r2SCAN meta-GGA run on magnesite (magnesium carbonate) finished: mass per unit volume = 3.02 g/cm3, formation energy ΔEcp relative to the most competing phases = -150 meV atom⁻¹, E_coh = 5.78 eV atom⁻¹ [measured: density 2958 kg/m³, or 2.958 g/cm³ (trigonal, 298 K), cohesive energy 2707.7 kJ/mol (298 K)]